First-principles data

| Compound | Symmetry | Functional | aa component of the lattice thermal conductivity tensor at 300 K (BTE with r2SCAN force constants) [W/(m·K)] | b-axis lattice thermal conductivity at 300 K from the Boltzmann transport equation with r2SCAN [W/(m·K)] | κph ∥ c (300 K, BTE, r2SCAN) [W/(m·K)] | Thermal-conductivity-weighted median phonon mean free path at 300 K from r2SCAN BTE calculations [nm] | Isotope-pure κph at T = 300 K, averaged over directions (BTE, r2SCAN) [W/(m·K)] | τ_4ph⁻¹/τ_tot⁻¹ for heat-carrying modes (r2SCAN-BTE, T = 300 K) [%] |
|---|---|---|---|---|---|---|---|---|
| monoclinic Hf3 O8 Sn1 | P2 | r2SCAN | 13.00 | 8.48 | 12.72 | 58.5 | 11.48 | 3.0 |
| tetragonal Cu6 Nb1 S8 Ta1 | P-4m2 | r2SCAN | 4.03 | 4.03 | 4.15 | 51.8 | 4.10 | 9.0 |